r2SCAN with semicore states gives an In atom (bonded to 5 O at 2.06 to 2.26 Å) (the lower in coupling of 2 such) in amorphous InGaZnO<sub>4</sub> quenched at 3 K/ps (quenched, defect-free, sample ID 1) (remark: such values missed their lab check, which had only other elements; a learned potential made the glass) a quadrupole coupling C_Q of ¹¹⁵In of 58 MHz.